First-principles data

According to MACE-MPA-0 (machine-learned potential), Pd2FeCr2 (space group No. 63) (remark: doubtful: it relaxed to a cell whose proportions differ from the given one's by over 8%) has a formation energy of 0.08 eV per atom.

According to HSE06 hybrid DFT, ordered Ga0.25Sc0.25In0.5N (space group No. 8) ((100) biaxial strain, ε∥ = +2%, ε⊥ = 0) has a mean distance to the nearest neighbour of 2.210 Å, a shortest distance from N to its first shell of neighbours of 2.145 Å and a longest distance from N to its first shell of neighbours of 2.468 Å.

According to MACE-MPA-0 (machine-learned potential), SnIrBaO6 (space group No. 149) (remark: not the ground state) has a formation energy of -1.67 eV per atom.

According to DFT (PBEsol), Y2C3N6 (space group No. 12) (+1.2% equibiaxial strain in (001)) has a volume of 12.7 Å³ per atom.